According to r2SCAN meta-GGA, Ba<sub>7</sub>AgAu<sub>4</sub> in Cm, no. 8 has a mean Ba Bader volume of 35.6 Å³, a mean Ag Bader volume of 48.8 Å³ and a mean Au Bader volume of 49.1 Å³. At the r2SCAN meta-GGA level, ordered Sr<sub>0.5</sub>Ca<sub>0.5</sub>Pt<sub>2</sub> in F-43m, no. 216 shows a mean Sr Bader volume of 16.4 Å³, a mean Ca Bader volume of 13.0 Å³ and a mean Pt Bader volume of 21.6 Å³. At the r2SCAN+rVV10 level, C<sub>12</sub>H<sub>14</sub>Br<sub>2</sub>CdN<sub>2</sub> in P2<sub>1</sub>/c, no. 14 shows a mean N Bader volume of 13.9 Å³, a mean H Bader volume of 6.6 Å³, a mean Cd Bader volume of 16.4 Å³, a mean C Bader volume of 10.3 Å³ and a mean Br Bader volume of 36.3 Å³. At the r2SCAN+rVV10 level, Hg7SnP4Br6 in P213 shows a mean Hg Bader volume of 25.6 Å³, a mean Sn Bader volume of 23.4 Å³, a mean P Bader volume of 20.3 Å³ and a mean Br Bader volume of 34.7 Å³. According to r2SCAN+U, Sc<sub>3</sub>MoO<sub>7</sub> in C222<sub>1</sub>, no. 20 has a mean Sc Bader volume of 8.7 Å³, a mean Mo Bader volume of 9.3 Å³ and a mean O Bader volume of 12.9 Å³. At the r2SCAN meta-GGA level, Na<sub>3</sub>Tl(TeO<sub>3</sub>)<sub>2</sub> in P-3, no. 147 shows a mean Na Bader volume of 8.8 Å³, a mean Tl Bader volume of 27.6 Å³, a mean Te Bader volume of 22.1 Å³ and a mean O Bader volume of 18.2 Å³. According to r2SCAN meta-GGA, SrZnP<sub>14</sub> in Pnma, no. 62 has a mean Sr Bader volume of 19.9 Å³, a mean Zn Bader volume of 15.2 Å³ and a mean P Bader volume of 21.3 Å³. According to r2SCAN+U, MnOF in R-3m, no. 166 has a mean Mn Bader volume of 8.2 Å³, a mean O Bader volume of 11.7 Å³ and a mean F Bader volume of 10.5 Å³. According to r2SCAN meta-GGA, PaSiB in P-6m2, no. 187 has a mean Pa Bader volume of 20.0 Å³, a mean Si Bader volume of 11.1 Å³ and a mean B Bader volume of 14.3 Å³. At the r2SCAN+rVV10 level, NbS<sub>4</sub>I in C2/c, no. 15 shows a mean Nb Bader volume of 12.1 Å³, a mean S Bader volume of 25.2 Å³ and a mean I Bader volume of 42.0 Å³. At the r2SCAN meta-GGA level, YFe<sub>9</sub>Al<sub>2</sub> in P4/mbm, no. 127 shows a mean Y Bader volume of 14.8 Å³, a mean Fe Bader volume of 14.3 Å³ and a mean Al Bader volume of 11.7 Å³. According to r2SCAN meta-GGA, Eu<sub>2</sub>H<sub>3</sub>Cl in P-3m1, no. 164 has a mean Eu Bader volume of 19.3 Å³, a mean H Bader volume of 9.3 Å³ and a mean Cl Bader volume of 28.1 Å³. According to r2SCAN meta-GGA, Sr<sub>2</sub>Au<sub>4</sub>InSn<sub>3</sub> in P-4m2, no. 115 has a mean Sr Bader volume of 20.4 Å³, a mean Au Bader volume of 28.4 Å³, a mean In Bader volume of 22.7 Å³ and a mean Sn Bader volume of 24.3 Å³. At the r2SCAN meta-GGA level, Sc<sub>2</sub>Pt<sub>2</sub>Ga in Immm, no. 71 shows a mean Sc Bader volume of 11.1 Å³, a mean Pt Bader volume of 25.8 Å³ and a mean Ga Bader volume of 17.0 Å³. According to r2SCAN+rVV10, Pb8O5(PO4)2 in C2/m has a mean Pb Bader volume of 23.9 Å³, a mean P Bader volume of 2.9 Å³ and a mean O Bader volume of 14.3 Å³. At the r2SCAN+rVV10 level, C<sub>6</sub>H<sub>18</sub>F<sub>4</sub>GeP<sub>2</sub> in P2<sub>1</sub>/c, no. 14 shows a mean Ge Bader volume of 7.3 Å³, a mean C Bader volume of 12.8 Å³, a mean P Bader volume of 10.2 Å³, a mean H Bader volume of 6.4 Å³ and a mean F Bader volume of 15.9 Å³.